DFT results

A neutral C interstitial defect in Ru2CoAl3 (No. 129) (supercell size: 24 atoms) was studied in DFT-PBEsol, where its near-Fermi-level density of states (DOS, window half-width ≈ 0.4 eV) equals 0.448 states/eV per atom.
Within DFT-PBEsol, a neutral Al vacancy (next to 4 Al and 12 Mn) in HfMn8Al3 (P3m1) (36-atom cell) (remark: doubtful) is found to have a near-Fermi-level density of states (DOS, window half-width ≈ 0.4 eV) of 1.079 states/eV per atom, a spin polarization ratio near the Fermi energy of 2.34 %, a net spin magnetization integrated over the cell of 2.142 Bohr magnetons and a maximum atom-resolved spin moment of 0.891 Bohr magnetons.
Zr on the Ti site in Ti2WAl (No. 225) (1 in every 16 substituted) was studied in optB88-vdW, where its near-Fermi-level density of states (DOS, window half-width ≈ 0.4 eV) equals 0.693 states/eV per atom.
Within DFT (LDA), a neutral Nb-on-W antisite defect in TiNbWN3 (No. 156) (supercell size: 24 atoms) is found to have a near-Fermi-level density of states (DOS, window half-width ≈ 0.4 eV) of 0.321 states/eV per atom.